First-principles data

Q: What does GGA-PBEsol give for A15 Nb3Sn (space group Pm-3n) (-2% uniaxial strain along [111])?
A: The electronic density of states near the Fermi level (within about 0.2 eV) is 1.349 states/eV per atom and the uniaxial stress (+ tensile, − compressive) is -1.245 GPa.

Q: What does HSE give for ordered W₀.₇₅Mo₀.₂₅ (space group Pm-3n)?
A: The electronic density of states near the Fermi level (within about 0.2 eV) is 0.180 states/eV per atom.